Calculated properties

crystal	space group	case	functional	remark	result
(11-20)-oriented Ta2CAl surface	R-3m, #166	4.6 Å slab	PET-OMat-S (machine-learned potential)	-	surface energy 2.46 J/m2
AlYO3	P3m1, #156	nitrogen-on-oxygen substitution (next to 1 Al), dopant: N, 4.76%	DFT-PBE	-	lattice constant a 3.330 Å; lattice constant c 6.642 Å; mean distance from the doped site to its nearest neighbour 1.840 Å; change in volume per atom 0.593 %
CdZn3S4	P3m1	Br substituting for S (site 3 of 4), 1 in 16	DFT-PBE	-	lattice constant a 3.936 Å; lattice constant c 13.19 Å; mean distance from the doped site to its 4 nearest neighbours 2.767 Å; change in volume per atom 2.560 %
HfTiO4	P21	(100) surface, 9.9 Å film	PBE+U	-	ionization energy 7.17 eV
Ga4Te3S	P1	Si substituting for Ga (site 4 of 4), 1 in 16	r2SCAN+D3(BJ)	doubtful	substitution energy 1.65 eV
ordered Mg0.6Zn0.4O	I4/mmm, #139	neutral zinc-on-magnesium antisite (site 2 of 2), vs. pure elements, 50 atoms/cell	DFT-r2SCAN	-	defect formation energy 2.84 eV
ordered Cd0.5Hg0.5Te	Cm, #8	-	DFT-PBEsol	-	mean distance from Hg to its 4 nearest neighbours 2.819 Å
RhCo	P-6m2	(11-20) surface, 6.6 Å film	revPBE	doubtful: it includes the strain energy of another functional's geometry	surface energy 2.34 J/m2